Computed values

Task: estimate the r2SCAN molecular dynamics result for one impact of a neutral 50 eV Ar atom on a-SiO2 surface model carrying 1.4 free OH per square nanometre (incident along the normal, aimed at a point 0.1 Å from the highest Si atom, on a line that passes 1.28 Å from O at the top and 1.96 Å from H 0.1 Å above the top, slab at 0 K, depths below the host's highest atom, negative above it) (remark: one trajectory, not a mean; a learned potential made the glass).
Answer: increase in potential energy at t = 0.8 fs -0.02 eV, increase in potential energy at t = 5 fs 0.13 eV, increase in potential energy at t = 9.2 fs 1.43 eV, increase in potential energy at t = 13.6 fs 6.82 eV, increase in potential energy at t = 18.4 fs 17.40 eV and increase in potential energy at t = 20.9 fs 24.08 eV

Task: estimate the r2SCAN molecular dynamics result for one impact of a neutral 25 eV Kr atom on fluorinated (-111)-oriented surface of monoclinic-phase HfO2 with fluorine at 18.3 atoms per square nanometre (incident along the normal, on a line that passes 1.14 Å from F 1.0 Å above the top and 1.30 Å from Hf 0.5 Å below the top, slab at 0 K, depths below the host's highest atom, negative above it) (remark: the total energy wasn't well conserved; one trajectory, not a mean).
Answer: increase in potential energy at t = 1.3 fs -0.02 eV, increase in potential energy at t = 9.8 fs 0.10 eV, increase in potential energy at t = 18.4 fs 1.15 eV, increase in potential energy at t = 27.1 fs 4.00 eV, increase in potential energy at t = 38.7 fs 7.35 eV and increase in potential energy at t = 52.8 fs 11.30 eV